We ran PBE0-D3(BJ)//ωB97X-D3(BJ) on the gas-phase dissociative ionization e⁻ + Rh(C5Me5)(C2H4) → Rh(C5Me5) + C2H4⁺ + 2 e⁻ (remark: not checked against measurements) and found that its thermochemical threshold energy at 0 K is 12.31 eV.
When the gas-phase reaction e + Co(SiH3) → Co⁺ + SiH3 + 2e is calculated with CCSD(T)//ωB97X-D3(BJ) (remark: not checked against measurements), the thermochemical threshold energy at 0 K is 9.97 eV.
When the gas-phase dissociative ionization e⁻ + RuI3 → RuI2 + I⁺ + 2 e⁻ is calculated with PBE0-D3(BJ)//ωB97X-D3(BJ) (remark: not checked against measurements; includes a large, rough spin-orbit shift), the thermochemical threshold energy at 0 K is 12.04 eV.
We ran B2GP-PLYP-D3(BJ)//ωB97X-D3(BJ) on the gas-phase ion-pair formation e⁻ + Ga(iPr)3 → Ga(iPr)2⁺ + iPr⁻ + e⁻ (remark: not checked against measurements) and found that its thermochemical threshold energy at 0 K is 8.71 eV.
When the reaction IrOCl3(g) + e⁻ → IrCl3(g) + O⁻(g) is calculated with ωB97M-V//ωB97X-D3(BJ) (remark: not checked against measurements; unsure, as CCSD(T) disagrees), the thermochemical threshold energy at 0 K is 2.19 eV.
When the gas-phase dissociative electron attachment e⁻ + ZnEtCl → ZnCl⁻ + C2H5 is calculated with B2GP-PLYP-D3(BJ)//ωB97X-D3(BJ) (remark: not checked against measurements), the thermochemical threshold energy at 0 K is 0.79 eV.
When the gas-phase ion-pair formation e⁻ + Ir(MeCp)(CO)2 → Ir(CO)2⁻ + MeCp⁺ + e⁻ is calculated with r2SCAN-D4//ωB97X-D3(BJ) (remark: not checked against measurements; a ground state's spin is unsure), the thermochemical threshold energy at 0 K is 9.62 eV.
When dissociative electron attachment to gas-phase W(CO)4(PH3) producing W(CO)3(PH3)⁻ and CO is calculated with B2GP-PLYP-D3(BJ)//ωB97X-D3(BJ) (remark: not checked against measurements), the thermochemical threshold energy at 0 K is 0.50 eV.
When the gas-phase dissociative electron attachment e⁻ + BMe(NH2)2 → B(NH2)2⁻ + CH3 is calculated with r2SCAN-D4//ωB97X-D3(BJ) (remark: not checked against measurements), the thermochemical threshold energy at 0 K is 4.24 eV.
When the gas-phase dissociative ionization e⁻ + Ru(allyl)I(CO) → RuI(CO) + allyl⁺ + 2 e⁻ is calculated with B2GP-PLYP-D3(BJ)//ωB97X-D3(BJ) (remark: not checked against measurements; a ground state's spin is unsure), the thermochemical threshold energy at 0 K is 11.73 eV.
We ran ωB97M-V//ωB97X-D3(BJ) on the gas-phase dissociative ionization e⁻ + Se(NMe2)(OH) → Se(OH)⁺ + NMe2 + 2 e⁻ (remark: not checked against measurements) and found that its thermochemical threshold energy at 0 K is 11.34 eV.
We ran ωB97M-V//ωB97X-D3(BJ) on the gas-phase ion-pair formation e⁻ + TaCl5(NHMe2) → TaCl5⁻ + HNMe2⁺ + e⁻ (remark: not checked against measurements) and found that its thermochemical threshold energy at 0 K is 6.82 eV.
When the gas-phase dissociative ionization e⁻ + Hf(MeCp)2 → Hf(MeCp)⁺ + MeCp + 2 e⁻ is calculated with PBE0-D3(BJ)//ωB97X-D3(BJ) (remark: not checked against measurements; a ground state's spin is unsure), the thermochemical threshold energy at 0 K is 10.35 eV.
We ran r2SCAN-D4//ωB97X-D3(BJ) on the polar dissociation of an isolated HfF4 molecule to HfF3⁺ and F⁻ by electron impact (remark: not checked against measurements) and found that its thermochemical threshold energy at 0 K is 11.66 eV.
We ran r2SCAN-D4//ωB97X-D3(BJ) on the gas-phase ion-pair formation e⁻ + SiH3(OEt) → SiH2(OEt)⁺ + H⁻ + e⁻ (remark: not checked against measurements) and found that its thermochemical threshold energy at 0 K is 10.08 eV.
We ran r2SCAN-D4//ωB97X-D3(BJ) on dissociative electron attachment to gas-phase TiCl3(OH) forming OH⁻ and TiCl3 (remark: not checked against measurements) and found that its thermochemical threshold energy at 0 K is 2.96 eV.
When the reaction CHClBr(g) + e⁻ → CHCl(g) + Br⁻(g) is calculated with r2SCAN-D4//ωB97X-D3(BJ) (remark: not checked against measurements; a ground state's spin is unsure), the thermochemical threshold energy at 0 K is -0.18 eV.
We ran r2SCAN-D4//ωB97X-D3(BJ) on the reaction SiH2ClI(g) + e⁻ → SiH2Cl(g) + I⁻(g) (remark: not checked against measurements) and found that its thermochemical threshold energy at 0 K is 0.06 eV.
When the gas-phase dissociative ionization e⁻ + InMe2(NCO) → InMe(NCO)⁺ + CH3 + 2 e⁻ is calculated with CCSD(T)//ωB97X-D3(BJ) (remark: not checked against measurements), the thermochemical threshold energy at 0 K is 9.69 eV.
We ran PBE0-D3(BJ)//ωB97X-D3(BJ) on the gas-phase dissociative ionization e⁻ + B(O)H → BH + O⁺ + 2 e⁻ (remark: not checked against measurements) and found that its thermochemical threshold energy at 0 K is 23.44 eV.
We ran B2GP-PLYP-D3(BJ)//ωB97X-D3(BJ) on the gas-phase dissociative ionization e⁻ + Ru(allyl)(CO)2 → Ru(allyl)(CO) + CO⁺ + 2 e⁻ (remark: not checked against measurements) and found that its thermochemical threshold energy at 0 K is 16.19 eV.
We ran r2SCAN-D4//ωB97X-D3(BJ) on the gas-phase dissociative electron attachment e⁻ + AlMe2(SiMe3) → AlMe(SiMe3)⁻ + CH3 (remark: not checked against measurements) and found that its thermochemical threshold energy at 0 K is 2.24 eV.
When the gas-phase dissociative ionization e⁻ + InMe2(OiPr) → InMe2 + OiPr⁺ (rearranged) + 2 e⁻ is calculated with ωB97M-V//ωB97X-D3(BJ) (remark: not checked against measurements), the thermochemical threshold energy at 0 K is 9.02 eV.
We ran r2SCAN-D4//ωB97X-D3(BJ) on the polar dissociation of an isolated SiOCl(OH) molecule to SiO(OH)⁺ and Cl⁻ by electron impact (remark: not checked against measurements) and found that its thermochemical threshold energy at 0 K is 10.12 eV.
When dissociative electron ionisation of an isolated Si2H3 molecule giving neutral SiHSiH, H⁺ and 2 outgoing electrons (parent molecule: disilenyl radical) is calculated with B2GP-PLYP-D3(BJ)//ωB97X-D3(BJ) (remark: not checked against measurements), the thermochemical threshold energy at 0 K is 15.74 eV.
When dissociative electron attachment to gas-phase MoF5(NH2) forming NH2⁻ and MoF5 is calculated with CCSD(T)//ωB97X-D3(BJ) (remark: not checked against measurements; some of this molecule's thresholds have a large triples correction), the thermochemical threshold energy at 0 K is 1.56 eV.
When the electron-induced dipolar dissociation of gaseous CF2=CH into F⁻ and C2HF⁺ (parent molecule: 2,2-difluorovinyl radical) is calculated with B2GP-PLYP-D3(BJ)//ωB97X-D3(BJ) (remark: not checked against measurements), the thermochemical threshold energy at 0 K is 10.35 eV.
We ran B2GP-PLYP-D3(BJ)//ωB97X-D3(BJ) on the gas-phase dissociative ionization e⁻ + GaBr3(PMe3) → GaBr2(PMe3)⁺ + Br + 2 e⁻ (remark: not checked against measurements) and found that its thermochemical threshold energy at 0 K is 9.78 eV.
When dissociative electron ionisation of an isolated SnH3Cl molecule giving neutral SnH2Cl, H⁺ and 2 outgoing electrons is calculated with r2SCAN-D4//ωB97X-D3(BJ) (remark: not checked against measurements), the thermochemical threshold energy at 0 K is 16.63 eV.
We ran B2GP-PLYP-D3(BJ)//ωB97X-D3(BJ) on the gas-phase dissociative electron attachment e⁻ + SnH2(OH)2 → SnH(OH)2 + H⁻ (remark: not checked against measurements) and found that its thermochemical threshold energy at 0 K is 2.49 eV.
When the gas-phase dissociative electron attachment e⁻ + MnOF2 → MnOF + F⁻ is calculated with r2SCAN-D4//ωB97X-D3(BJ) (remark: not checked against measurements; the double hybrid and the other functionals disagree), the thermochemical threshold energy at 0 K is 1.50 eV.
When the EI fragmentation HfF2(NH3) + e⁻ → [NH3]⁺ + HfF2 + 2e⁻ (gas phase) is calculated with PBE0-D3(BJ)//ωB97X-D3(BJ) (remark: not checked against measurements; the spin-orbit correction may lower a closed shell slightly too much), the thermochemical threshold energy at 0 K is 10.95 eV.